DFT results

Compound; System; Theory; Remark; Infrared intensity (per cell, field normal to the surface) [km/mol]
amorphous SiO2 with 4.1 OH per nm²; band of the umbrella of CH3 bonded to Si (2 modes per cell) at the reacting site after the step O-H* + SiMe3(NMe2) → O-SiMe2(NMe2)* + CH4, 1.5 nm² cell; rev-vdW-DF2; "not checked against measurements; one small patch, and a learned potential made the glass; the product may have lower forms"; 27